Compound, Symmetry, System, Functional, Remark, Result
MgCd2SSe2, Immm, -, PET-OMat-S (machine-learned potential), -, bulk modulus 63 GPa
Cu2PtC6N8H6, P-3m1, "neutral H vacancy, 69-atom cell", rVV10, -, cell spin magnetic moment 1 μB; largest atomic spin magnetic moment 0.388 μB
ordered YSc1.5In0.5N3, P2/m, "N-site O (next to 4 Sc and 2 Y), on 1 of 12 sublattice sites", PBEsol, -, substitution energy -2.86 eV
HCuOF, P21/c, -, r²SCAN+D4, -, largest atomic spin magnetic moment 0.719 μB
Ga4Al4N7P, Cm, -, r²SCAN0, -, calculated max. energy gap near E_F 1.859 eV; calculated E_LUMO − E_HOMO 1.859 eV
Sc5PtAu4, P4/mmm, "(1 0 1) surface plane, thickness t = 6.6 Å", HSE03, doubtful: it includes the strain energy of another functional's geometry, surface energy σ 1.46 J m⁻²
SrMg2As2, P-3m1, "(11-20) surface plane, thickness t = 13.2 Å", vdW-DF-cx, doubtful: it includes the strain energy of another functional's geometry, surface energy σ 1.01 J m⁻²
BaAg2, Cmmm, "Ag-site Li, on 1 of 16 sublattice sites", PBEsol, doubtful, density of states within about 0.4 eV of the Fermi energy 0.424 states/eV per atom
Y4AlS3, Cmmm, "S-site P (site 2 of 2), on 1 of 12 sublattice sites", PBEsol, -, density of states within about 0.4 eV of the Fermi energy 0.373 states/eV per atom
delafossite AgNiO2, R-3m, -, PBEsol+DMFT, -, calculated electronic band gap 0.00 eV
Ba4Au3Al, Pmm2, "neutral missing Ba atom (site 3 of 4), relative to the pure elements, supercell of 32 atoms", optPBE-vdW, doubtful: it includes the strain energy of another functional's geometry, formation energy 1.65 eV
Sr2Pd, I4/mcm, "(101) surface, 10.1 Å film", LDA, -, work function φ 1.68 eV
ordered Mg0.5Cd0.25Zn0.25S, Cm, "(0 1 0) surface plane, thickness t = 6.0 Å", PBEsol, -, surface energy σ 0.53 J m⁻²
CoNi2Cu, R-3m, "(11-20) surface, 4.9 Å film", HSE06, -, calculated electronic band gap 0.00 eV
MoPd2, R-3m, "(10-11) surface, 11.9 Å film", OFR2, -, work function φ 4.76 eV
RaPbTeO6, P312, "(11-20) surface plane, thickness t = 8.3 Å", r2SCAN, -, ionization energy 7.06 eV